Calculated properties

[r2SCAN meta-GGA] Al at the (11-24)[1-100] symmetric tilt boundary in hexagonal close-packed Ru, substituting for Ru, 1.55 solute atoms per nm²: nearest-neighbor Al-Ru distance (shortest) = 2.37 Å, aluminum solute charge by Bader partitioning = 2.01 e, Δδ_n (normal expansion, relative to clean GB) = 0.00 Å